{"compound": "the reaction AlH3(N(CH3)3)* → AlH3* + N(CH3)3* on Rh(111) precovered with 1.3 hfac per nm²", "system": "1.57 nm² cell, hfac: hexafluoroacetylacetonate", "method": "harmonic transition-state theory on rev-vdW-DF2", "remark": "this method missed its lab check on clean surfaces' barriers; it may split as it lands; only an estimate, as no saddle converged; may be too fast, as any rise to the separated fragments isn't counted", "log10 of the forward rate constant in s⁻¹ (200 °C)": -12.4, "log10 of the forward rate constant in s⁻¹ (300 °C)": -7.7, "log10 of the forward rate constant in s⁻¹ (400 °C)": -4.3}
{"compound": "the reaction AlH(Cp)* → AlH* + (Cp)* on Al-terminated Ni2Al3(10-11)", "method": "harmonic transition-state theory on rev-vdW-DF2", "remark": "this method missed its lab check on barriers", "log10 of the forward rate constant in s⁻¹ (200 °C)": 9.5, "log10 of the forward rate constant in s⁻¹ (300 °C)": 10.1, "log10 of the forward rate constant in s⁻¹ (400 °C)": 10.5, "log10 of the backward rate constant in s⁻¹ (300 °C, per site at unit coverages)": 4.5}
{"compound": "reaction AlH3(N(CH3)3)* → AlH3* + N(CH3)3* on Al-terminated RuAl(100) precovered with 2.5 (EtCp) per nm²", "system": "cell cross-section 1.61 nm^2", "method": "harmonic transition-state theory on rev-vdW-DF2", "remark": "this method missed its lab check on clean surfaces' barriers; the layer rearranges into a higher form than its reference, and a lower one may exist; the barrier may be too high, as the path starts above the reactants' lowest state; the search may have missed a lower arrangement of the layer; only an estimate, as no saddle converged; may be too fast, as any rise to the separated fragments isn't counted", "log10 of the forward rate constant in s⁻¹ (200 °C)": 7.9, "log10 of the forward rate constant in s⁻¹ (300 °C)": 8.9, "log10 of the forward rate constant in s⁻¹ (400 °C)": 9.6}
{"compound": "the reaction cyclo[CH(SiI)CHCHCHCH]* → (Cp)* + SiI* on Si-terminated ZrSi2(021) (axes c < a < b)", "method": "harmonic transition-state theory on optB88-vdW//rev-vdW-DF2", "remark": "the same calculation in rev-vdW-DF2 missed its lab check on barriers", "log10 of the forward rate constant in s⁻¹ (200 °C)": 11.6, "log10 of the forward rate constant in s⁻¹ (300 °C)": 12.0, "log10 of the forward rate constant in s⁻¹ (400 °C)": 12.3, "log10 of the backward rate constant in s⁻¹ (300 °C, per site at unit coverages)": 6.2}
{"compound": "reaction Al(dmap)* → Al* + dmap* on Al-terminated NiAl(100)", "system": "dmap: 1-dimethylamino-2-propoxide", "method": "harmonic transition-state theory on RPBE//rev-vdW-DF2", "remark": "DFT didn't follow the whole path", "log10 of the forward rate constant in s⁻¹ (200 °C)": -0.1, "log10 of the forward rate constant in s⁻¹ (300 °C)": 2.1, "log10 of the forward rate constant in s⁻¹ (400 °C)": 3.7, "log10 of the backward rate constant in s⁻¹ (300 °C, per site at unit coverages)": 1.7}
{"compound": "the reaction MoO2I2* + Si* → MoO2I* + SiI* on Mo(111)", "method": "harmonic transition-state theory on RPBE//rev-vdW-DF2", "remark": "a bond is so stretched that an adsorbate may be little more than its pieces; no saddle, and the path may rise further; a reactant or product has no intact minimum", "log10 of the forward rate constant in s⁻¹ (200 °C, per site at unit coverages)": 0.9, "log10 of the forward rate constant in s⁻¹ (300 °C, per site at unit coverages)": 2.9, "log10 of the forward rate constant in s⁻¹ (400 °C, per site at unit coverages)": 4.3}
{"compound": "step HCOOH* → CHOH* + O* on p-cymene-precovered Ru(0001) (0.6 p-cymene/nm²)", "system": "1.59 nm² cell, cymene: p-cymene", "method": "harmonic transition-state theory on r2SCAN+rVV10//rev-vdW-DF2", "remark": "the same calculation in rev-vdW-DF2 missed its lab check on clean surfaces' barriers", "log10 of the forward rate constant in s⁻¹ (200 °C)": 7.3, "log10 of the forward rate constant in s⁻¹ (300 °C)": 8.2, "log10 of the forward rate constant in s⁻¹ (400 °C)": 8.8}
{"compound": "reaction of surface-bound H₂O with one chlorine adatom to yield HCl and OH, both adsorbed, on the Si-terminated (210) face of HfSi (b axis shortest, a axis longest)", "method": "harmonic transition-state theory on RPBE//rev-vdW-DF2", "remark": "freeing the products takes more than this barrier; no saddle was found on the path; a reactant or product has no intact minimum", "log10 of the forward rate constant in s⁻¹ (200 °C, per site at unit coverages)": 3.5, "log10 of the forward rate constant in s⁻¹ (300 °C, per site at unit coverages)": 5.4, "log10 of the forward rate constant in s⁻¹ (400 °C, per site at unit coverages)": 6.7}
{"compound": "the reaction Ir(Me-amd)(CO)2* → Ir(Me-amd)(CO)* + CO* on Ir(111) precovered with 7.4 Si per nm²", "system": "1.61 nm² cell, Me-amd: N,N'-dimethylacetamidinate", "method": "harmonic transition-state theory on rev-vdW-DF2", "remark": "this method missed its lab check on clean surfaces' barriers; the surface itself rearranges; the barrier may be far too high, as the path may not begin at the reactant's lowest pose; may be too fast, as any rise to the separated fragments isn't counted", "log10 of the forward rate constant in s⁻¹ (200 °C)": -5.2, "log10 of the forward rate constant in s⁻¹ (300 °C)": -1.9, "log10 of the forward rate constant in s⁻¹ (400 °C)": 0.4}
{"compound": "surface reaction CH₂C(C)NH₂_ads → CHC(C)NH₂_ads + H_ads on CoSi₂(110), Co/Si termination", "method": "harmonic transition-state theory on optB88-vdW//rev-vdW-DF2", "remark": "the same calculation in rev-vdW-DF2 missed its lab check on barriers", "log10 of the forward rate constant in s⁻¹ (200 °C)": 9.9, "log10 of the forward rate constant in s⁻¹ (300 °C)": 10.6, "log10 of the forward rate constant in s⁻¹ (400 °C)": 11.2, "log10 of the backward rate constant in s⁻¹ (300 °C, per site at unit coverages)": 9.6}
{"compound": "Cl transfer to the surface (SiHCl₃* → SiHCl₂* + Cl*) on the Si-terminated (112) slab of tetragonal MoSi₂ with a preadsorbed F layer of 14.5 atoms nm⁻²", "system": "cell cross-section 1.24 nm^2", "method": "harmonic transition-state theory on r2SCAN+rVV10//rev-vdW-DF2", "remark": "the same calculation in rev-vdW-DF2 missed its lab check on clean surfaces' barriers; the surface itself rearranges; the layer has a lower arrangement that the search missed; the layer rearranges into a higher form than its reference, and a lower one may exist; may include a further rebuilding of the surface", "log10 of the forward rate constant in s⁻¹ (200 °C)": -24.1, "log10 of the forward rate constant in s⁻¹ (300 °C)": -17.8, "log10 of the forward rate constant in s⁻¹ (400 °C)": -13.4}
{"compound": "AlH₂Cl* → AlH₂* + Cl* on θ-CuAl₂(101) (Al/Cu-terminated)", "method": "harmonic transition-state theory on rev-vdW-DF2", "remark": "this method missed its lab check on barriers", "log10 of the forward rate constant in s⁻¹ (200 °C)": 10.6, "log10 of the forward rate constant in s⁻¹ (300 °C)": 11.0, "log10 of the forward rate constant in s⁻¹ (400 °C)": 11.3, "log10 of the backward rate constant in s⁻¹ (300 °C, per site at unit coverages)": 11.2, "log10 of the reaction probability per collision from the gas (300 °C)": 0.0}
{"compound": "reaction between surface-bound TiCl₄ and Si that leaves TiCl₃ and SiCl adsorbed on a Ti₅Si₃(0001) surface terminated by both silicon and titanium", "method": "harmonic transition-state theory on r2SCAN+rVV10//rev-vdW-DF2", "remark": "the same calculation in rev-vdW-DF2 missed its lab check on barriers; run without spin, with rev-vdW-DF2's change with spin added; the program warned about an electronic state; only an estimate, as no saddle converged", "log10 of the forward rate constant in s⁻¹ (200 °C, per site at unit coverages)": 5.0, "log10 of the forward rate constant in s⁻¹ (300 °C, per site at unit coverages)": 6.4, "log10 of the forward rate constant in s⁻¹ (400 °C, per site at unit coverages)": 7.3, "log10 of the backward rate constant in s⁻¹ (300 °C, per site at unit coverages)": -1.1}
{"compound": "reaction Hf(N(CH3)2)3(NH2)* → Hf(N(CH3)2)3(NH)* + H* on Hf/N-terminated HfN(100)", "method": "harmonic transition-state theory on RPBE//rev-vdW-DF2", "log10 of the forward rate constant in s⁻¹ (200 °C)": 1.2, "log10 of the forward rate constant in s⁻¹ (300 °C)": 3.3, "log10 of the forward rate constant in s⁻¹ (400 °C)": 4.8, "log10 of the backward rate constant in s⁻¹ (300 °C, per site at unit coverages)": -5.3}
{"compound": "surface Co(CO)₃(NO) splitting into Co(CO)₂(NO) and CO, all adsorbed, on Al/Co-terminated CoAl(110) precovered with 4.4 H per nm²", "system": "cell cross-section 0.91 nm^2", "method": "harmonic transition-state theory on optB88-vdW//rev-vdW-DF2", "remark": "the same calculation in rev-vdW-DF2 missed its lab check on clean surfaces' barriers; may be too fast, as any rise to the separated fragments isn't counted", "log10 of the forward rate constant in s⁻¹ (200 °C)": 9.0, "log10 of the forward rate constant in s⁻¹ (300 °C)": 9.6, "log10 of the forward rate constant in s⁻¹ (400 °C)": 10.0, "log10 of the reaction probability per collision from the gas (300 °C, if the layer doesn't block it)": 0.0}
{"compound": "CH₃CH(CH₃)OH(ads) → CH₃CH(CH₃)O(ads) + H(ads) on the Co(0001) surface", "method": "harmonic transition-state theory on r2SCAN+rVV10//rev-vdW-DF2", "remark": "the same calculation in rev-vdW-DF2 missed its lab check on barriers", "log10 of the forward rate constant in s⁻¹ (200 °C)": 7.1, "log10 of the forward rate constant in s⁻¹ (300 °C)": 8.1, "log10 of the forward rate constant in s⁻¹ (400 °C)": 8.9, "log10 of the backward rate constant in s⁻¹ (300 °C, per site at unit coverages)": -2.0, "log10 of the reaction probability per collision from the gas (300 °C)": -1.4}
{"compound": "dissociation step *SiCl(CH₃)₃ → *SiCl(CH₃)₂ + *CH₃ on the (111) facet of Ni", "method": "harmonic transition-state theory on rev-vdW-DF2", "remark": "this method missed its lab check on barriers; a lower path, on which other bonds change too, may exist", "log10 of the forward rate constant in s⁻¹ (200 °C)": -3.0, "log10 of the forward rate constant in s⁻¹ (300 °C)": -0.5, "log10 of the forward rate constant in s⁻¹ (400 °C)": 1.2, "log10 of the backward rate constant in s⁻¹ (300 °C, per site at unit coverages)": -4.9, "log10 of the reaction probability per collision from the gas (300 °C)": -11.8}
{"compound": "reaction ZrCpCl3* + H* → ZrCpCl2* + HCl* on Al-terminated D023-ZrAl3(110)", "method": "harmonic transition-state theory on optB88-vdW//rev-vdW-DF2", "remark": "the same calculation in rev-vdW-DF2 missed its lab check on barriers; the path's real top is probably higher; only an estimate, as no saddle converged", "log10 of the forward rate constant in s⁻¹ (200 °C, per site at unit coverages)": -2.9, "log10 of the forward rate constant in s⁻¹ (300 °C, per site at unit coverages)": -0.1, "log10 of the forward rate constant in s⁻¹ (400 °C, per site at unit coverages)": 1.9, "log10 of the backward rate constant in s⁻¹ (300 °C, per site at unit coverages)": 10.6}
{"compound": "SiH₂I₂* → SiHI₂* + H* on Cl-precovered, Si-terminated Mo₃Si(110) (8.9 Cl/nm²)", "system": "cell cross-section 1.35 nm^2", "method": "harmonic transition-state theory on r2SCAN+rVV10//rev-vdW-DF2", "remark": "the same calculation in rev-vdW-DF2 missed its lab check on clean surfaces' barriers; it may split as it lands; the barrier may be too high, as the path starts above the reactants' lowest state; the surface itself rearranges; the layer rearranges into a higher form than its reference, and a lower one may exist", "log10 of the forward rate constant in s⁻¹ (200 °C)": -16.2, "log10 of the forward rate constant in s⁻¹ (300 °C)": -11.3, "log10 of the forward rate constant in s⁻¹ (400 °C)": -7.9}
{"compound": "the reaction SiCl3I* → SiCl3* + I* on Si/Ti-terminated C54-TiSi2(131) (axes a < b < c)", "method": "harmonic transition-state theory on r2SCAN+rVV10//rev-vdW-DF2", "remark": "the same calculation in rev-vdW-DF2 missed its lab check on barriers; an adsorbate has partly split; it probably has a faster way to split", "log10 of the forward rate constant in s⁻¹ (200 °C)": 11.3, "log10 of the forward rate constant in s⁻¹ (300 °C)": 11.5, "log10 of the forward rate constant in s⁻¹ (400 °C)": 11.6}
{"compound": "Cl loss from Si₂Cl₆* to give SiCl₂SiCl₃* and Cl* on the Si-terminated (10-12) facet of TaSi₂ already carrying 11.8 Si adatoms per nm²", "system": "cell cross-section 1.53 nm^2", "method": "harmonic transition-state theory on r2SCAN+rVV10//rev-vdW-DF2", "remark": "the same calculation in rev-vdW-DF2 missed its lab check on clean surfaces' barriers; may be too fast, as any rise to the separated fragments isn't counted", "log10 of the forward rate constant in s⁻¹ (200 °C)": 4.1, "log10 of the forward rate constant in s⁻¹ (300 °C)": 5.5, "log10 of the forward rate constant in s⁻¹ (400 °C)": 6.5, "log10 of the reaction probability per collision from the gas (300 °C)": -6.1}
{"compound": "elementary step SiCl₃(ads) → SiCl₂(ads) + Cl(ads) on SiCl-precovered (5.7 nm⁻²) δ-Ni₂Si(100) with Ni termination, indexed in the b < a < c setting", "system": "cell cross-section 1.05 nm^2", "method": "harmonic transition-state theory on RPBE//rev-vdW-DF2", "remark": "the layer rearranges into a higher form than its reference, and a lower one may exist", "log10 of the forward rate constant in s⁻¹ (200 °C)": 11.3, "log10 of the forward rate constant in s⁻¹ (300 °C)": 11.6, "log10 of the forward rate constant in s⁻¹ (400 °C)": 11.7, "log10 of the backward rate constant in s⁻¹ (300 °C, per site at unit coverages)": 3.9}
{"compound": "elementary step CH₂CHCH* + O* → CHCHCH* + OH* on Pt(111)", "method": "harmonic transition-state theory on r2SCAN+rVV10//rev-vdW-DF2", "remark": "the same calculation in rev-vdW-DF2 missed its lab check on barriers", "log10 of the forward rate constant in s⁻¹ (200 °C, per site at unit coverages)": -1.0, "log10 of the forward rate constant in s⁻¹ (300 °C, per site at unit coverages)": 1.5, "log10 of the forward rate constant in s⁻¹ (400 °C, per site at unit coverages)": 3.3, "log10 of the backward rate constant in s⁻¹ (300 °C, per site at unit coverages)": 2.4}
{"compound": "the reaction Sc(Me-amd)Cp2* → Sc(CH3NC(CH3)NCH2)Cp2* + H* on Al/Sc-terminated Al3Sc(111) precovered with 6.9 H per nm²", "system": "2.03 nm² cell, Me-amd: N,N'-dimethylacetamidinate", "method": "harmonic transition-state theory on r2SCAN+rVV10//rev-vdW-DF2", "remark": "the same calculation in rev-vdW-DF2 missed its lab check on clean surfaces' barriers; the search may have missed a lower arrangement of the layer; may be too fast, as any rise to the separated fragments isn't counted", "log10 of the forward rate constant in s⁻¹ (200 °C)": -2.3, "log10 of the forward rate constant in s⁻¹ (300 °C)": 0.2, "log10 of the forward rate constant in s⁻¹ (400 °C)": 1.9, "log10 of the reaction probability per collision from the gas (300 °C, if the layer doesn't block it)": -10.8}